Simulation summary

At the r2SCAN level, HoIr2Si2 [P4/nmm] shows a density of 12.24 g/cm³, a ΔE vs. competing phases of 29 meV per atom and an electronic density of states at the Fermi level N(E_F) of 0.43 per eV per atom.

At the r2SCAN level, H3P5O9 [P-1, #2] shows a density of 1.81 g/cm³ and a cohesive energy of the solid of 4.54 eV atom⁻¹.

According to r2SCAN+rVV10, CuInSe2 [P2/m] has a density of 5.85 g/cm³, a ΔE vs. competing phases of 91 meV per atom and a cohesive energy of the solid of 3.49 eV atom⁻¹. As measured, CuInSe2 (I-42d) has a cohesive energy of 3.239 eV per atom (mass spectrometry). As measured, CuInSe2 (chalcopyrite, I-42d) has a density of 5.77 g/cm³.

According to r2SCAN, Fe2Au [I4/mmm] has a density of 12.20 g/cm³, a ΔE vs. competing phases of 86 meV per atom, a cohesive energy of the solid of 4.17 eV atom⁻¹ and an electronic density of states at the Fermi level N(E_F) of 0.71 per eV per atom.

At the r2SCAN+rVV10 level, GeTa2O6 [P-1, #2] shows a density of 7.73 g/cm³, a ΔE vs. competing phases of 36 meV per atom and a cohesive energy of the solid of 6.92 eV atom⁻¹.

At the r2SCAN+U level, CuAl2O4 [Imma] shows a density of 4.59 g/cm³. As measured, CuAl2O4 (spinel, Fd-3m) has a density of 4.625 g/cm³ (X-ray density).

According to r2SCAN, Mg17Zn5Ga2Se24 (magnesium zinc gallium selenide) [Pm, #6] has a density of 3.76 g/cm³, a ΔE vs. competing phases of 59 meV per atom and a cohesive energy of the solid of 3.36 eV atom⁻¹.

According to r2SCAN, the Ba-Pt-Au compound Ba2PtAu2 [Cmcm, #63] has a density of 9.69 g/cm³, a ΔE vs. competing phases of 44 meV per atom, a cohesive energy of the solid of 4.12 eV atom⁻¹ and an electronic density of states at the Fermi level N(E_F) of 0.29 per eV per atom.

At the r2SCAN+U level, Gd7Cu16TiO32 (gadolinium copper titanium oxide) [P1, #1] shows a density of 7.26 g/cm³ and a ΔE vs. competing phases of 29 meV per atom.

At the r2SCAN+rVV10 level, Ca2Y3O2N2H [I4/mmm, #139] shows a density of 4.75 g/cm³, a cohesive energy of the solid of 5.63 eV atom⁻¹ and an electronic density of states at the Fermi level N(E_F) of 0.274 per eV per atom.

According to r2SCAN, cubic MgZrF6 has a density of 3.00 g/cm³, a ΔE vs. competing phases of -3 meV per atom and a cohesive energy of the solid of 5.55 eV atom⁻¹.

According to r2SCAN, Cr2GeN [Cmcm, #63] has a density of 6.75 g/cm³, a ΔE vs. competing phases of 84 meV per atom, a cohesive energy of the solid of 4.26 eV atom⁻¹ and an electronic density of states at the Fermi level N(E_F) of 0.69 per eV per atom.